Calculated properties

L21 AlCo2Ta, Cd substituting for Al (CdAl), 1-in-8 replacement / r2SCAN (remark: doubtful) / spin polarisation near the Fermi level 89.62 %
Nb-Mn-Ru compound Nb5Mn4Ru [P4/mmm, No. 123] / MACE-MPA-0 (machine-learned potential) / VRH shear modulus G 75.70 GPa / E_VRH 204.2 GPa / elastic stiffness coefficient c11 365.5 GPa / elastic stiffness coefficient c12 155.6 GPa / elastic stiffness coefficient c13 161.6 GPa / elastic stiffness coefficient c33 335.6 GPa
Bi2SSeI2 [Pm], sheet, 1 layer / TASK (remark: doubtful) / ionization energy 6.44 eV
quadruple perovskite Cu3Fe4SrO12, neutral Fe antisite on the Cu site (FeCu), 40-atom supercell, referenced to the pure elements / BEEF-vdW (remark: doubtful: it includes the strain energy of another functional's geometry) / E_form -1.04 eV
Ag2CuSiS4 [I-4] / rMS-RPBEl (remark: doubtful: the average over energy may be far from the value at the Fermi level itself, and can even change the other way) / N(E) within ~0.4 eV of EF 0.576 states/eV per atom
Ru-Co-Ni compound Ru2Co3Ni [P3m1, No. 156], (11-20)-oriented surface, film thickness 3.9 Å / HSE06 / theoretical E_gap 0.00 eV
Zr6RuTe2 (zirconium ruthenium telluride) [P-62m, No. 189] / r2SCAN / N(E) within ~0.4 eV of EF 0.736 states/eV per atom / VRH shear modulus G 61.27 GPa / E_VRH 157.3 GPa / elastic stiffness coefficient c11 198.2 GPa / elastic stiffness coefficient c12 87.35 GPa / elastic stiffness coefficient c13 83.35 GPa
Pd-Au-In compound Pd8AuIn2 [Immm, No. 71], (010)-oriented surface, film thickness 10.6 Å / HSE06 / vacuum work function 4.88 eV
B1 CrN, Sc substituting for Cr (ScCr), 1-in-16 replacement / r2SCAN (remark: not the ground state) / length of lattice vector a 4.199 Å / average distance from the impurity site to the 6 nearest atoms 2.168 Å / relative variation of the volume per atom 1.216 %
InGa3AlSb5 (indium gallium aluminum antimonide) [P1, No. 1], neutral Al antisite on the Ga site (AlGa) (site 1 of 3), 30-atom supercell, referenced to the pure elements / LDA (remark: doubtful: it includes the strain energy of another functional's geometry) / E_form -0.07 eV
wurtzite-stannite SnHgAg2Se4, Cd substituting for Hg (CdHg), 1-in-4 replacement / PET-OMAD-S (machine-learned potential) / substitution energy E_sub -0.70 eV
Ga4Al2PBi2Sb3 [P1, No. 1] / PET-OMat-S (machine-learned potential) / shear sound speed (polycrystalline) 2.227 km s⁻¹ / Debye temperature (elastic) 238.2 K
ZnCd4S3Se2 (010) surface [Cm, No. 8], film thickness 8.2 Å / HSE06 / theoretical minimum direct band gap 2.579 eV
Yb-Au compound Yb7Au3 [P63mc, No. 186], Y substituting for Yb (YYb) (site 1 of 3), 1-in-28 replacement / PBEsol (remark: doubtful: two programs disagree under PBEsol) / substitution energy E_sub 0.12 eV
Mg-Au-In compound Mg3Au2In [P4/mmm, No. 123] / PET-MAD-S 1.6 (machine-learned potential) / VRH shear modulus G 18.39 GPa / E_VRH 50.31 GPa / elastic stiffness coefficient c11 82.73 GPa / elastic stiffness coefficient c12 57.05 GPa / elastic stiffness coefficient c13 58.77 GPa / elastic stiffness coefficient c33 64.62 GPa
FeSi2 (iron silicide) [Cmce, No. 64], Ti substituting for Fe (TiFe) (site 2 of 2), 1-in-8 replacement / MACE-MPA-0+D3(BJ) (machine-learned potential) / substitution energy E_sub 1.42 eV